{"compound": "ZnAlGaSiAs4", "space_group": "I-4", "method": "r²SCAN", "ΔHf [eV per atom]": -0.41}
{"compound": "Bi3ScO6", "space_group": "R-3", "method": "r²SCAN", "ΔHf [eV per atom]": -1.91}
{"compound": "Hf2Zr2CoRuSi4", "space_group": "Cm", "method": "LDA", "remark": "doubtful: it includes the strain energy of another functional's geometry", "ΔHf [eV per atom]": -0.94}
{"compound": "Y2C", "space_group": "P-3m1", "method": "GGA-PBEsol", "ΔHf [eV per atom]": -0.31}
{"compound": "MgAl2O4 spinel", "space_group": "Fd-3m", "method": "GGA-PBEsol", "ΔHf [eV per atom]": -3.10, "experiment": "formation enthalpy = -2299.1 kJ/mol, or -3.4041 eV/atom (298.15 K, oxide melt solution calorimetry)"}
{"compound": "Ti2SiGe3", "space_group": "C2", "method": "r²SCAN", "ΔHf [eV per atom]": -0.41}
{"compound": "Ba5Se3STe", "space_group": "Imm2", "method": "GGA-PBEsol", "ΔHf [eV per atom]": -1.98}
{"compound": "TaV2Co5", "space_group": "I4/mmm", "method": "HSE", "remark": "doubtful: it includes the strain energy of another functional's geometry", "ΔHf [eV per atom]": 0.26}